Simulation summary

Formula	System	Theory	Remark	Transition-state destabilization relative to the clean surface, both energies referenced to the gas (positive = less stable) [eV]
reaction Ru(CH2CHCHCH2)(PhEt)* → Ru(CH2CHCHCH)(PhEt)* + H* on Ru(0001) precovered with 0.6 PhEt per nm²	1.59 nm² cell, PhEt: ethylbenzene	RPBE//rev-vdW-DF2	it binds differently on the clean surface	0.39
the reaction H2O* → OH* + H* on Mo(110) precovered with 10.7 O per nm²	1.12 nm² cell	rev-vdW-DF2	this method missed its lab check on clean surfaces' barriers; the layer has a lower arrangement that the search missed; counts from the reactant's rearranged layer	0.29